{"compound": "a free-standing (111) film of 5 cation layers cut from polar orthorhombic (Pca21) ZrO2", "system": "polar axis c, with 2 H2O taken up on each face per 46 Å² cell", "method": "r²SCAN+rVV10", "remark": "not checked against measurements; includes the effect of the field from its faces' net charge; it may have no barrier to the lower form; only metastable", "half the slab's total excess 2D stress along the 7.17 Å lattice vector (tensile positive) [N/m]": 0.05, "magnitude of the excess stress σxy per face (x along the 7.17 Å cell edge) [N/m]": 0.62}